Crystal; Space group; System; Theory; Remark; Result
NaLi2BiBr6; R3; neutral Li vacancy (site 2 of 2), 40-atom cell, from the pure elements; HSE06 hybrid DFT; doubtful: it includes the strain energy of another functional's geometry; formation enthalpy 4.4 eV
SnIrS4; C2/m, #12; nanosheet, 4 layers; rVV10; -; energy of cleavage 0.5 J/m2
Rh5NbZr6; Immm, #71; (001) facet, 13.7 Å film; HISS; -; density of states N(E) averaged over approximately EF ± 0.2 eV 0.479 states/eV per atom
L12 Pd3V; -; -; r2SCAN meta-GGA; not the ground state; highest spin magnetic moment among all atomic sites 1.851 Bohr magnetons
Zn2CdMgSeS3; Cm, #8; -; DFT (PBEsol); -; average volume per atom 22 Å³/atom
NbTi7N8; R-3m, #166; -; PET-OMat-S (machine-learned potential); -; formation energy from the elements -1.7 eV atom⁻¹
VBaO3Cl; Pnma, #62; I_Cl, 1 in 8; HSE06 hybrid DFT; -; ΔE_sub 1.7 eV
CdK2CsF5; Immm, #71; (010) facet, 9.6 Å film; DFT (PBEsol); -; calculated smallest direct gap 3.375 eV
GaZn4Zr5; P4/mmm, #123; (110) facet, 8.7 Å film; DFT (PBEsol); -; density of states N(E) averaged over approximately EF ± 0.2 eV 0.926 states/eV per atom
Sc5MgSe6; C2/m, #12; (010) facet, 17.2 Å film; HSE06 hybrid DFT; -; work function 3.0 eV
In5PdCa; P4/mmm, #123; neutral In_Ca, 28-atom cell; r2SCAN meta-GGA; -; density of states N(E) averaged over approximately EF ± 0.4 eV 0.366 states/eV per atom
Hf6C3N2O; C2/m; (100) surface, 6.8 Å film; DFT (PBEsol); -; work function 2.7 eV